Computed values

1. wurtzite AlN [#186], Sc(Al)–Hᵢ pair, charge 0, spin 1/2, about Cs symmetry: r2SCAN on HSE06 geometries (remark: this charge is never the stable one) combined contribution of all aluminum atoms to the net spin magnetisation 0.06 electrons, combined contribution of all hydrogen atoms to the net spin magnetisation 0.51 electrons, combined contribution of all nitrogen atoms to the net spin magnetisation 0.41 electrons, combined contribution of all scandium atoms to the net spin magnetisation 0.02 electrons
2. alpha-Al2O3 [R-3c], Mg on Al's site next to interstitial Cu, charge -1, spin 1/2, about C3 symmetry: r2SCAN on HSE06 geometries (remark: this charge is never the stable one) combined contribution of all aluminum atoms to the net spin magnetisation 0.32 electrons, combined contribution of all copper atoms to the net spin magnetisation 0.22 electrons, combined contribution of all magnesium atoms to the net spin magnetisation 0.00 electrons, combined contribution of all oxygen atoms to the net spin magnetisation 0.46 electrons